A surface Ru atom (bonded to 6 Al and 4 Ru, and to N of the adsorbate; level with the adsorbate-free surface's top heavy atom; one of 2 alike) beside reacted NF3 (split into N (on Al and Ru) and 3 × F (on Al and Ru)) on pristine RuAl(110) (areal coverage of 1.00 per square nanometer) was studied in r²SCAN ΔSCF on r²SCAN+rVV10 geometries (remark: its lab check passed, but had no case like this; other products may be lower), where its core-level Ru 3d5/2 binding-energy shift (relative to the substrate's own line) equals 0.66 eV, its initial-state part of the Ru 3d5/2 shift (relative to the substrate's own line) equals 0.68 eV and its final-state (screening) part of the Ru 3d5/2 shift (relative to the substrate's own line) equals -0.02 eV.